Computed values

At the revPBE level, the (010) surface of HfTiSi2 in P21/m (7.4 Å film) shows a work function φ of 3.6 eV. At the DFT-PBE level, the (001) facet of orthorhombic LaMnSi2 in Cmcm, no. 63 (film thickness 6.0 Å) shows a work function φ of 3.5 eV.